DFT results

CrIr2Rh (I-4m2) by PBEsol+DMFT -> largest long-lived d-shell local moment in the paramagnetic state 1.313 Bohr magnetons, max. instantaneous d moment 2.429 Bohr magnetons
CdI2-type HfTe₂, S-on-Te substitution (STe), 1 in every 18 substituted by rVV10 -> average DOS within approximately ±0.4 eV of the Fermi level 0.258 states/eV per atom
tetragonal Ba₂CuAuO₄ (P4/mmm, tetragonal) by DFT (LDA) -> average DOS within approximately ±0.4 eV of the Fermi level 0.762 states/eV per atom
tetragonal Pt₅Al (P4/mmm, tetragonal), neutral Al vacancy (VAl), 54 atoms/cell by DFT-r2SCAN -> average DOS within approximately ±0.4 eV of the Fermi level 0.975 states/eV per atom
tetragonal Ca₂Pd₃AuSi₄ (P-4m2, tetragonal), neutral Pd-on-Ca antisite defect (PdCa), 30-atom host supercell, chemical potentials taken from the elemental phases by PET-OMAD-S (machine-learned potential) -> formation enthalpy 2.4 eV
monoclinic BaHfWN₄ (P2₁/m, monoclinic), O-on-N substitution (ON) (site 1 of 3), 1 in every 16 substituted by DFT-HSE06 -> calculated largest energy gap near the Fermi level 2.901 eV, calculated highest occupied to lowest unoccupied eigenvalue gap 0.000 eV
orthorhombic FePd₆Au₅(0 1 0) slab (Cmmm, orthorhombic), d_slab = 6.0 Å by DFT-r2SCAN -> net spin moment 0.4 μB per atom
trigonal CaLaAl₂Si₂ (P-3m1, trigonal), Na-on-Ca substitution (NaCa), 1 in every 4 substituted by LDA+SOC -> average DOS within approximately ±0.4 eV of the Fermi level 0.445 states/eV per atom
tetragonal Ba₄CaF₁₀ (I4/m, tetragonal), neutral Ba vacancy (VBa), 30 atoms/cell by DFT-HSE06 -> calculated largest energy gap near the Fermi level 5.104 eV, calculated highest occupied to lowest unoccupied eigenvalue gap 2.970 eV, M_tot per cell 2 Bohr magnetons, largest single-site spin moment (m_max) 0.513 Bohr magnetons
MgYPt6 (P4/mmm) by OFR2 -> average DOS within approximately ±0.4 eV of the Fermi level 0.740 states/eV per atom
NiAs-type NbS(10-10) slab (P6₃/mmc, hexagonal), d_slab = 14.1 Å by DFT (LDA) -> calculated energy band gap 0.0 eV
orthorhombic Sc₂InN₃(0 0 1) slab (Cmcm, orthorhombic), d_slab = 4.5 Å by DFT-HSE06 -> calculated energy band gap 2.5 eV
rhombohedral KN₃(10-10) slab (R-3m, rhombohedral), d_slab = 10.7 Å by DFT-HSE06 -> E_vac − E_VBM 4.6 eV
hexagonal Sc₃Rh₂In₃ (P-62m, hexagonal), Al-on-In substitution (AlIn), 1 in every 9 substituted by PET-MAD-S 1.6 (machine-learned potential) -> energy of substitution 0.1 eV
monoclinic Sr₃LaPd₄As₄ (C2/m, monoclinic) by DFT-PBEsol -> calculated energy band gap 0.0 eV
MgYAuAg, (110) film, about 7 Å thick, with Hg for the outermost Ag by DFT-HSE06 -> calculated energy band gap 0.0 eV
A15 Mo₃Ge, Zr-on-Mo substitution (ZrMo), 1 in every 24 substituted by r²SCAN+SOC -> average DOS within approximately ±0.4 eV of the Fermi level 0.472 states/eV per atom
monoclinic At₂Br (C2, monoclinic) by DFT (LDA) -> hole eff. mass (directional harmonic avg.) 0.373 m_e
orthorhombic SnSi₂Ge₃ (Pmm2, orthorhombic), Ga-on-Sn substitution (GaSn) (site 2 of 2), 1 in every 8 substituted by OFR2 (remark: doubtful: it includes the strain energy of another functional's geometry) -> energy of substitution -0.2 eV
orthorhombic Cu₂CdGeS₄, Au-on-Cd substitution (AuCd), 1 in every 4 substituted by DFT-r2SCAN -> energy of substitution 1.9 eV
cubic Al₅Se₈(0 0 1) slab (F-43m, cubic), d_slab = 5.2 Å by PBEsol+D3 -> E_vac − EF 5.7 eV
tetragonal BeZn₃S₄(1 0 0) slab (I-42m, tetragonal), d_slab = 10.5 Å by r²SCAN+rVV10 -> E_surf 1.6 J/m²
Co₂NiSi₃, slab cut parallel to the (11-20) plane, film thickness ~8 Å, {110}-oriented with respect to the parent cubic axes, Mn in place of the outermost Co by DFT-r2SCAN -> E_vac − EF 4.8 eV
monoclinic Ga₂AlAsSe₃(0 1 0) slab (Cm, monoclinic), d_slab = 3.9 Å by MGGAC -> calculated minimum direct band gap 3.424 eV
rhombohedral LaGaO₃ (R-3c, rhombohedral), Ge-on-Ga substitution (GeGa), 1 in every 6 substituted by DFT-r2SCAN -> cell parameter a 5.549 Å, lattice parameter c 13.52 Å, average distance from the dopant site to its 6 nearest neighbors 2.003 Å, relative change in mean atomic volume 1.671 %
Cs2WO2F4 (C2/m), N substituting for O, 1 in 8 by WC -> M_tot per cell 1 Bohr magnetons, largest single-site spin moment (m_max) 0.821 Bohr magnetons
rhombohedral Na₂HfI₆ (R-3, rhombohedral), nanosheet, 2 ML by GW (G0W0@r²SCAN) -> calculated minimum direct band gap 4.805 eV
In2Al5GaTe2Se2S4 (Cm) by B3LYP (remark: doubtful: it includes the strain energy of another functional's geometry) -> ΔH_mix relative to In₂Al₅GaTe₄S₄ (Cm) and In₂Al₅GaSe₄S₄ (Cm) -1.499 meV atom⁻¹
cubic ScCu₆O₈ (Fm-3m, cubic), neutral Sc self-interstitial (Scᵢ), 30-atom host supercell, chemical potentials taken from the elemental phases by DFT (LDA) (remark: doubtful: it includes the strain energy of another functional's geometry) -> formation enthalpy -3.9 eV
K2NaInI4 (P2/m), Br substituting for I (next to 1 In, 3 K and 2 Na), 4.17% Br by DFT-HSE06 -> calculated largest energy gap near the Fermi level 3.496 eV, calculated highest occupied to lowest unoccupied eigenvalue gap 3.496 eV
tetragonal RuAl₈(1 0 0) slab (I4/mmm, tetragonal), d_slab = 12.6 Å by DFT (LDA) (remark: doubtful: it includes the strain energy of another functional's geometry) -> E_surf 1.3 J/m²
orthorhombic Ru₂Co₃Ni₉Zn₂ (Fmm2, orthorhombic) by MACE-MPA-0 (machine-learned potential) -> formation energy per atom 0.0 eV atom⁻¹